First-principles data

Task: estimate the GGA-PBE result for neutral interstitial aluminum in Mg3Al2N4 (space group C2/c) (36-atom cell).
Answer: largest shift of a host atom 0.427 Å